Calculated properties

Hf₂GaSb₃ (P4̄m2, no. 115) was studied in PBEsol, where its density of states within about 0.2 eV of the Fermi level equals 0.366 states/eV per atom, its Drude plasma energy (mean over directions) equals 4.040 eV, its Drude plasma energy (in the basal plane) equals 4.699 eV, its resistivity times mean free path, ρλ (mean over directions) equals 20.43 10⁻¹⁶ Ω m² and its resistivity times mean free path, ρλ (in the basal plane) equals 15.13 10⁻¹⁶ Ω m².
MgNbIrNi (F-43m) was studied in WC, where its density of states within about 0.2 eV of the Fermi level equals 0.823 states/eV per atom and its mean Fermi velocity equals 3.245 10⁵ m/s.
Within r2SCAN, ErCoZn (Imma, no. 74) (remark: doubtful: it relaxed to a cell whose proportions differ from the given one's by over 8%) is found to have a density of states within about 0.2 eV of the Fermi level of 1.263 states/eV per atom, a spin polarisation near the Fermi level of -56.77 % and a largest spin moment on one atom of 2.788 μB.
Mg2Cu3Bi (R-3m) was studied in r2SCAN, where its density of states within about 0.2 eV of the Fermi level equals 0.363 states/eV per atom.